[SevenNet-l3i5 (machine-learned potential)] ZrCdH6 (#166): lowest ω_opt(Γ) (< 0 if imaginary) = -328.3 cm-1